DFT results

Calculations on a polar o-phase (Pca21) ZrO2 (001) film with 6 layers of metal ions and vacuum on both sides (polar axis c, 1×2 cell, with 2 × (OH⁻ added on the positive face and H⁺ added on the negative face) per 53 Å² cell) with LDA on r2SCAN+rVV10 geometries (remark: not checked against measurements; sensitive to the arrangement of H) yield a vacuum level at the polarization's positive face minus that at its negative face of 0.91 eV.
With r2SCAN-D4/SMD//B3LYP-D4 with no outer waters and a literature proton hydration energy, we obtain for the ionization equilibrium [MgCl(H2O)5]⁺ ⇌ H⁺ + [MgCl(OH)(H2O)4] in aqueous media (remark: the same calculation in ωB97M-V/SMD missed its lab check; the method's mean absolute error on like measurements is 4.0 log units) a pKa at 25 °C of 14.0.
With RPBE, we obtain for substitutional Re (Re_Ti) in α-Ti (remark: the same calculation in PBEsol missed its lab check) a relaxation volume of -4.3 Å³, a slope of the formation energy with tensile biaxial strain in the (001) plane of 21 meV/%, a slope of the formation energy with tensile strain under uniaxial stress along [100] (minimum over orientations) of -76 meV/% and a slope of the formation energy with tensile strain under uniaxial stress along [100] (maximum over orientations) of 48 meV/%.
With r2SCAN meta-GGA, we obtain for an O vacancy holding one H in amorphous In-Zn oxide (In:Zn = 1:2) (charge 0, with H bonded to Zn at 1.74 Å, Zn at 1.85 Å, In at 2.04 Å, and 2.58 Å from the nearest O) (remark: a learned potential made the glass) a Bader charge of H of -0.46 e.